First-principles data

Q: What does scalar-relativistic Hartree-Fock give for the Mo + Ru system (two neutral atoms in free space) (zero of energy at infinitely separated atoms, lowest electronic state obtained) (remark: not checked against measurements)?
A: The pair potential V(r) at r = 0.7 Å is 902.6 eV, the pair potential V(r) at r = 0.8 Å is 531.8 eV, the pair potential V(r) at r = 0.9 Å is 311.0 eV, the pair potential V(r) at r = 1 Å is 184.6 eV, the pair potential V(r) at r = 1.1 Å is 111.6 eV and the pair potential V(r) at r = 1.2 Å is 67.91 eV.